[SevenNet-l3i5 (machine-learned potential)] L12 TiPd3 (Pm-3m, #221), biaxial ε∥ = +2%, (001) plane (remark: without LO-TO splitting): highest-frequency Γ mode without LO–TO splitting = 211 1/cm
[r2SCAN meta-GGA] Ni2In-type SrF2: energy relative to the fluorite phase = 139.0 meV atom⁻¹
[SevenNet-l3i5 (machine-learned potential)] monoclinic Rb2Ag2ThO4 (C2/m, #12): enthalpy of formation = -1.72 eV atom⁻¹
[DFT-LDA] monoclinic Mg2ZrTiO6 (C2/m, #12) (remark: doubtful: it includes the strain energy of another functional's geometry): enthalpy of formation = -3.32 eV atom⁻¹
[GGA-PBEsol] Sr2CdCu (R3m): enthalpy of formation = -0.11 eV atom⁻¹
[MACE-MPA-0 (machine-learned potential)] cubic Pd2NiSn (Fm-3m, #225): enthalpy of formation = -0.34 eV atom⁻¹
[GGA-PBEsol] trigonal In3GaPAs3 (P3m1, #156): enthalpy of formation = -0.20 eV atom⁻¹
[GGA-PBEsol] Co2Fe (C2/c): magnetization M = 1.86 μ_B/atom
[r2SCAN meta-GGA] FeCo2AlC (P4/mmm), +2% biaxial strain in the (100) plane: c = 3.799 angstrom, volumetric mass density = 6.519 g/cm³, average nearest-neighbor distance ⟨dNN⟩ = 2.039 angstrom, smallest first-neighbour distance of cobalt = 1.859 angstrom, d_max from Co to its first coordination shell = 1.917 angstrom, lattice strain Δd/d0 of the (100) planes = -1.075 %
[DFT-LDA] orthorhombic Hf3Rh6Zn2Ga (Immm, #71): average DOS within approximately ±0.4 eV of the Fermi level = 0.472 states/eV per atom
[GGA-PBEsol] orthorhombic Y2Pd2Ge (Immm, #71), keeping the La2Pd2Ge lattice: EPC constant λ = 0.786, electronic mean free path ℓ at 300 K = 2.671 nm
[r2SCAN meta-GGA] monoclinic Ag2Al2Se3S (C2, #5): average volume per atom = 23.7 A^3/atom
[GGA-PBEsol] Tl2GeCl5Br (I4mm): hole eff. mass (directional harmonic avg.) = 1.064 mₑ, polycrystalline shear modulus in the Voigt-Reuss-Hill approximation = 9.68 GPa, Young's modulus (Voigt–Reuss–Hill average) = 24.63 GPa, single-crystal elastic constant C11 = 33.35 GPa, single-crystal elastic constant C12 = 7.83 GPa, single-crystal elastic constant C13 = 13.37 GPa
[r2SCAN meta-GGA] tetragonal Co2MnAl (P4/mmm, #123): volumetric mass density = 7.304 g/cm³, average nearest-neighbor distance ⟨dNN⟩ = 2.453 angstrom, a-axis length = 3.991 angstrom, c = 2.852 angstrom, ⟨d⟩ from the Mn site to its 8 NNs = 2.453 angstrom
[HSE06 hybrid DFT] monoclinic CuAgB2S2Se2 (C2, #5) (remark: doubtful: it includes the strain energy of another functional's geometry): formation energy referenced to the I212121 phases of CuBSSe and AgBSSe = 24.43 meV atom⁻¹
[optB86b-vdW] rhombohedral Sn5SeTe4 (R-3m, #166), keeping the Pb5SeTe4 lattice (remark: doubtful: the gap is so narrow that the bands may be crossed or inverted): calculated electronic band gap = 0.12 eV